orthorhombic W₂Ta in Fmmm, No. 69 / r²SCAN / shear elastic modulus: 111 GPa / Young's modulus of elasticity: 295 GPa